r2SCAN+rVV10 gives Hf5Sn4 (space group No. 193) a magnetization M of 0.0 μB/atom.
r2SCAN+D4 gives Nb2Te (space group P4/nmm) a magnetization M of 0.0 μB/atom.
r2SCAN+U predicts that honeycomb layered Co2Na3O6Sb (remark: the magnetic order is undecided) has a magnetization M of 0.5 μB/atom.
r2SCANh gives double perovskite BYNO a magnetization M of 0.0 μB/atom.
r²SCAN predicts that AlSnV4 (space group No. 156) has a magnetization M of 0.2 μB/atom.
r²SCAN predicts that Au3Hg7 (space group No. 12) has a magnetization M of 0.0 μB/atom.
r2SCANh gives Li5NbO5 (space group No. 12) a magnetization M of 0.0 μB/atom.
optB86b-vdW predicts that BCa2Ir (space group No. 160) has a magnetization M of 0.0 μB/atom.
r²SCAN gives HoNiO3 (holmium nickelate) (space group No. 62) (remark: 4f moments left out) a magnetization M of 0.2 μB/atom.
r2SCAN+U gives LiYNiF6 (space group P42nm) (remark: the magnetic order is undecided) a magnetization M of 0.2 μB/atom.
r²SCAN gives cation-ordered wurtzite N4WZn3 a magnetization M of 0.0 μB/atom.
r2SCAN+U predicts that CdCeO8V2 (space group No. 119) has a magnetization M of 0.0 μB/atom.
r2SCAN+rVV10 predicts that CdHg3Se4 (space group No. 31) has a magnetization M of 0.0 μB/atom.
r²SCAN predicts that Al4NiZn (space group No. 123) has a magnetization M of 0.0 μB/atom.
r²SCAN gives TaNiPt2 (space group Pmmn) a magnetization M of 0.0 μB/atom.
r²SCAN gives AuO2Sr (space group No. 12) a magnetization M of 0.0 μB/atom.
r²SCAN predicts that 1T-TiTe2 (space group P-3m1) has a magnetization M of 0.0 μB/atom.
r2SCAN+rVV10 predicts that Hg4SSe3 (space group No. 215) has a magnetization M of 0.0 μB/atom.
r²SCAN gives IK3O (space group No. 221) a magnetization M of 0.0 μB/atom.
r2SCANh gives CdMg2Se3 (space group No. 9) a magnetization M of 0.0 μB/atom.
r²SCAN gives brannerite-type copper metavanadate (space group No. 12) a magnetization M of 0.0 μB/atom.
HSE gives AlCdCuTe3 (space group No. 9) a magnetization M of 0.0 μB/atom.
r²SCAN predicts that Y3CoO6 (space group R-3) has a magnetization M of 0.0 μB/atom.
r²SCAN predicts that SrZnIn2Sn (space group I4mm) has a magnetization M of 0.0 μB/atom.
r²SCAN gives LiO6Ti3 (space group No. 12) a magnetization M of 0.0 μB/atom.
r2SCAN+rVV10 predicts that Ba3Br2Sn (space group No. 71) has a magnetization M of 0.0 μB/atom.
r2SCAN+D4 predicts that IrSb2 (space group P-1) has a magnetization M of 0.0 μB/atom.
r²SCAN predicts that Ga2NTi6 (space group No. 164) has a magnetization M of 0.0 μB/atom.
r2SCAN+U predicts that NiFe2Ti3(PO4)6 (space group R3) (remark: the magnetic order is undecided) has a magnetization M of 0.2 μB/atom.
r2SCAN+rVV10 predicts that As3Ga3In2S3 (space group No. 25) has a magnetization M of 0.0 μB/atom.
r2SCAN+U predicts that sanmartinite (zinc tungstate) has a magnetization M of 0.0 μB/atom.
r2SCAN+rVV10 predicts that Ca4Te3S (space group R3m) has a magnetization M of 0.0 μB/atom.